PBEsol on HSE06 geometries predicts that a Br$_{\mathrm{O}}$ center in bixbyite In$_2$O$_3$ (Ia$\bar{3}$) (charge +2, spin 1/2, about C1 symmetry, nucleus: In with 4 O at 2.05 to 2.13 Å and 1 Br at 2.48 Å, 2.54 Å from the atom with the most spin) has a ¹¹⁵In nuclear quadrupole coupling constant of 339 MHz and a net spin within the atom's Voronoi cell of 0.000 electrons.